Calculated properties

[DFT-HSE06] cubic antiperovskite PbCa3O: highest zone-centre vibration of the computed cell = 336.8 cm⁻¹
[DFT-HSE06] K2InBiI6 (R3): highest zone-centre vibration of the computed cell = 108.2 cm⁻¹
[DFT-r2SCAN] InGa2AlAs4 (Amm2): highest zone-centre vibration of the computed cell = 353.0 cm⁻¹
[DFT-HSE06] Ba6Se3TeS2 (C2/m): highest zone-centre vibration of the computed cell = 180.7 cm⁻¹, energy of mixing from Ba2SeTe and Ba2SeS in the P4/mmm structure = 2.362 meV/atom
[DFT-HSE06] Cs2KRbAu4Se4 (Imm2): highest zone-centre vibration of the computed cell = 229.9 cm⁻¹, energy of mixing from CsRbAu2Se2 and CsKAu2Se2 in the Amm2 structure = 0.478 meV/atom
[DFT-r2SCAN] NbRb2SeBr5 (I4mm): highest zone-centre vibration of the computed cell = 343.2 cm⁻¹
[DFT-PBEsol] Cr4La2SiGe3C2 (I4mm) (remark: doubtful: the cells may be in different spin or electronic states, so their differences needn't come from the stated change): highest zone-centre vibration of the computed cell = 640.7 cm⁻¹
[HSE06+D3] Al4Se3SCl4 (P1): highest zone-centre vibration of the computed cell = 571.6 cm⁻¹, energy of mixing from AlSCl and AlSeCl in the C2/m structure = 1.562 meV/atom